| formula | system | functional | remark | result |
|---|---|---|---|---|
| O-site vacancy in 1:5 In:Zn amorphous oxide (cation atomic ratio) | 24 sampled sites that can trap electrons, Fermi level at the conduction band minimum | DD-PBE0 | a learned potential made the glass; not checked against measurements | share of sites whose stable charge is 0 50 %; share of sites whose stable charge is +2 50 % |
| gaseous SnFI3 | name: fluorotriiodotin | PBE0-D3(BJ)//ωB97X-D3(BJ) | not checked against measurements | vertical ionization energy 9.53 eV; adiabatic ionization energy 9.41 eV; adiabatic electron affinity 2.82 eV |
| gaseous MoCl5(NHMe2)⁻ | anion of: pentachloro(dimethylamine)molybdenum | ωB97M-V//ωB97X-D3(BJ) | - | ground-state spin multiplicity 3 |
| neutral Ag atom interacting with a neutral Re atom in vacuum | lowest electronic state found, relative to the separate atoms | scalar-relativistic LDA | not checked against measurements; lacks spin-orbit coupling, which matters here | interaction energy (1.1 Å apart) 156.0 eV; interaction energy (1.2 Å apart) 98.07 eV; interaction energy (1.3 Å apart) 62.17 eV; interaction energy (1.4 Å apart) 39.65 eV; interaction energy (1.5 Å apart) 25.35 eV; interaction energy (1.6 Å apart) 15.85 eV |